First-principles data

Calculations on a hexagonal CaPt3Al2(11-21) slab (P6/mmm) with r2SCAN meta-GGA yield a work function of 4.29 eV.
With r2SCAN meta-GGA, we obtain for a tetragonal MnGaGe(112) slab (P4/nmm) a work function of 4.28 eV.
Calculations on a rhombohedral V8Co(5-1-43) slab (R-3) with r2SCAN meta-GGA yield a work function of 3.99 eV.
Calculations on a cubic CoSeS(100) slab (P2_13) with r2SCAN meta-GGA yield a work function of 4.73 eV.
Calculations on the (017) surface of La3Ni4Si4 (Immm) (no spin) with r2SCAN meta-GGA yield a work function of 3.48 eV.
With r2SCAN meta-GGA, we obtain for an orthorhombic TiCuSi(101) slab (Pnma) a work function of 3.90 eV.
Calculations on the (111) surface of Sc2Ni2Sn (Cmmm) (no spin) with r2SCAN meta-GGA yield a work function of 4.04 eV.
Calculations on the (101) surface of LaAu (Pnma) with r2SCAN meta-GGA yield a work function of 2.39 eV.